the reaction Ti(C6H6)2(g) + 2 SiH4(g) → TiSi2(s) + C6H6(g) + 3 C2H4(g) + H2(g) | RPBE//rev-vdW-DF2 (remark: this method missed its lab check, putting depositions too far uphill) | electronic reaction energy -1.74 eV | reaction free energy with each gas at 1 bar (200 °C) -2.89 eV | reaction free energy with each gas at 1 bar (300 °C) -3.19 eV | reaction free energy with each gas at 1 bar (400 °C) -3.49 eV
reaction Pt(acac)2(g) + 3/4 (CH3)3CNH2(g) → Pt(s) + 7/4 Hacac(g) + 3/4 CH3C(CH2)NH2(g) + 3/4 C2H4(g) + 1/2 CO(g), Hacac: acetylacetone (enol), acac: acetylacetonate | r²SCAN+rVV10//rev-vdW-DF2 (remark: this method missed its lab check, putting depositions too far uphill) | electronic reaction energy 0.83 eV | reaction free energy with each gas at 1 bar (200 °C) -1.07 eV | reaction free energy with each gas at 1 bar (300 °C) -1.42 eV | reaction free energy with each gas at 1 bar (400 °C) -1.76 eV
the reaction Rh(CH2CHCH2)(CO)2(g) + 17/6 O3(g) → Rh(s) + 3 CO2(g) + 2 CO(g) + 5/2 H2O(g) | rev-vdW-DF2 (remark: this method missed its lab check, putting depositions too far uphill) | electronic reaction energy -20.56 eV | reaction free energy with each gas at 1 bar (200 °C) -22.81 eV | reaction free energy with each gas at 1 bar (300 °C) -23.29 eV | reaction free energy with each gas at 1 bar (400 °C) -23.76 eV
reaction MoO2Br2 (gas) + 8/3 SiH3CH3 (gas) → MoSi2 (solid) + 2/3 SiBr3CH3 (gas) + 2 CO (gas) + 7 H2 (gas) | optB88-vdW//rev-vdW-DF2 (remark: this method missed its lab check, putting depositions too far uphill) | electronic reaction energy 2.67 eV | reaction free energy with each gas at 1 bar (200 °C) -1.23 eV | reaction free energy with each gas at 1 bar (300 °C) -1.89 eV | reaction free energy with each gas at 1 bar (400 °C) -2.56 eV